HfSeTe, sheet by r2SCAN+D3(BJ) -> ionization energy 4.96 eV
CsCl-type PdAl, substitutional Fe on the Pd site (FePd), sublattice concentration 1/16 by MACE-MPA-0 (machine-learned potential) -> substitutional energy 1.07 eV
orthorhombic Sc<sub>3</sub>Si (No. 62) by MACE-MPA-0 (machine-learned potential) -> E<sub>f</sub> -0.45 eV atom⁻¹
monoclinic Hf<sub>6</sub>TiC<sub>5</sub>N<sub>2</sub> (No. 8) by r2SCAN meta-GGA -> a 5.605 Å, lattice constant b 3.236 Å, cell length c 18.55 Å